Simulation summary

Calculations on Ir2CuZn (P4mm) (+1.5% uniaxial strain along [100]) with r²SCAN+rVV10 yield an electronic DOS in a window of about ±0.2 eV centered on the Fermi energy of 0.743 states/eV per atom, an average electron speed at the Fermi level of 3.607 10⁵ m/s, a strain energy per atom of 2.484 meV atom⁻¹ and a σ (uniaxial, tension positive) of 3.420 GPa.

With PBEsol, we obtain for AlMgZr$_{2}$ (#47) (on the lattice of Zr2ZnAl) an electronic DOS in a window of about ±0.2 eV centered on the Fermi energy of 0.738 states/eV per atom, an average electron speed at the Fermi level of 3.561 10⁵ m/s, a direction-averaged Drude plasma frequency of 4.280 eV and a mean ρ$_{0}$ × λ over crystal directions of 11.25 10⁻¹⁶ Ω m².

With r2SCAN, we obtain for Rh$_{2}$Re (#71) an electronic DOS in a window of about ±0.2 eV centered on the Fermi energy of 0.827 states/eV per atom, an average electron speed at the Fermi level of 4.814 10⁵ m/s, a direction-averaged Drude plasma frequency of 7.010 eV and a mean ρ$_{0}$ × λ over crystal directions of 6.586 10⁻¹⁶ Ω m².

With rev-vdW-DF2, we obtain for Al$_{2}$InP$_{3}$ (#71) (on the lattice of GaAl2P3) an electronic DOS in a window of about ±0.2 eV centered on the Fermi energy of 0.409 states/eV per atom.